DFT results

We ran LDA + Landauer transport on the (43-74) twin boundary in WC-type TaN (remark: the same calculation in r2SCAN missed its lab check on pure metals' clean boundaries; a lower structure may exist; sensitive to the cell, as the crystal has few channels; its magnetic state is unsure) and found that its RA product is 23.3 fΩ m², its mean electron reflectance is 50.7 % and its area-normalized Landauer conductance is 0.02171 ×10¹⁵ S/m².

We ran PBEsol + Landauer transport on the Ru(0001)/TaN(111)/Ru(0001) junction with an 7-atomic-plane, N-terminated rock-salt TaN spacer between hcp Ru electrodes (listed from the bottom up, matched at 4:3:4 surface cells, strained by up to 0.3%, each crystal's close-packed rows turned from the last one's by 30° then 30°) (remark: the same calculation in r2SCAN missed its lab check on sharp joins of pure metals; an idealized interface; a form of nearly equal energy has another resistance; a layer is distorted or partly rebuilt; this functional has a lower form) and found that its RA product is 36.7 fΩ m², its mean electron reflectance is 98.4 % and its area-normalized Landauer conductance is 0.02684 ×10¹⁵ S/m².

When the N-terminated rock-salt TaN(111) / CsCl-type NiAl(110) junction (listed from the bottom up, matched at 11:8 surface cells, strained by up to 1.8%, each crystal's close-packed rows turned from the last one's by 8°) is calculated with r2SCAN + Landauer transport (remark: this method missed its lab check on sharp joins of pure metals; an idealized interface; a form of nearly equal energy has another resistance; a layer is distorted or partly rebuilt), the RA product is 6.66 fΩ m² and the area-normalized Landauer conductance is 0.1342 ×10¹⁵ S/m².

We ran LAK + Landauer transport on the N-terminated rock-salt TaN(111) / fcc Ir(111) junction (listed from the bottom up, matched at 3:4 surface cells, strained by up to 0.5%, each crystal's close-packed rows turned from the last one's by 30°) (remark: the same calculation in r2SCAN missed its lab check on sharp joins of pure metals; an idealized interface; a layer is distorted or partly rebuilt) and found that its RA product is 9.78 fΩ m², its average reflection probability for electrons incident from the lower TaN is 94.2 %, its mean probability of electron backscattering into the upper Ir for incidence from that side is 94.8 % and its area-normalized Landauer conductance is 0.09665 ×10¹⁵ S/m².

When the Σ7 (0001) twist grain boundary in hcp Hf is calculated with PBEsol + SOC + Landauer transport (remark: the same calculation in r2SCAN missed its lab check; may include another fault beside the boundary), the RA product is 2.63 fΩ m², the mean electron reflectance is 60.2 % and the area-normalized Landauer conductance is 0.2291 ×10¹⁵ S/m².

When the (41-53) twin interface of WC (WC structure) is calculated with PBEsol + Landauer transport (remark: the same calculation in r2SCAN missed its lab check on pure metals' clean boundaries), the RA product is 5.27 fΩ m², the mean electron reflectance is 61.8 % and the area-normalized Landauer conductance is 0.1173 ×10¹⁵ S/m².

When the (30-34)[1-210] symmetric tilt grain boundary in hcp Zr is calculated with r2SCAN + Landauer transport (remark: this method missed its lab check), the RA product is 3.01 fΩ m², the mean electron reflectance is 61.2 % and the area-normalized Landauer conductance is 0.2030 ×10¹⁵ S/m².

We ran r2SCAN + Landauer transport on the Σ85 (760)[001] symmetric tilt grain boundary in fcc Rh (remark: this method missed its lab check; a lower structure may exist; may depend on the cell's size; may not be converged) and found that its RA product is 0.114 fΩ m², its mean electron reflectance is 20.9 % and its area-normalized Landauer conductance is 1.836 ×10¹⁵ S/m².

When the Pd3Si-terminated Fe2P-type Pd2Si(0001) / 7.4 O atoms per nm² / Pd3Si2-terminated Fe2P-type Pd2Si(0001) junction (listed from the bottom up, close-packed rows parallel, the two leads aligned) is calculated with PBEsol + Landauer transport (remark: the same calculation in r2SCAN missed its lab check on sharp joins of pure metals; an idealized interface; may not be converged; a lower structure may exist), the RA product is 3.68 fΩ m², the mean electron reflectance is 63.5 % and the area-normalized Landauer conductance is 0.1726 ×10¹⁵ S/m².

When the Σ83 (119)[1-10] symmetric tilt grain boundary in rock-salt TaC is calculated with PBEsol + SOC + Landauer transport (remark: the same calculation in r2SCAN missed its lab check on pure metals' clean boundaries), the RA product is 1.76 fΩ m², the mean electron reflectance is 63.1 % and the area-normalized Landauer conductance is 0.3577 ×10¹⁵ S/m².

When the fcc Cu(111) / 12 B atoms per nm² / fcc Cu(111) junction (listed from the bottom up, close-packed rows parallel, the two leads aligned) is calculated with PBEsol + Landauer transport (remark: the same calculation in r2SCAN missed its lab check on sharp joins of pure metals; an idealized interface; a lower structure may exist), the RA product is 0.457 fΩ m², the mean electron reflectance is 33.7 % and the area-normalized Landauer conductance is 0.7388 ×10¹⁵ S/m².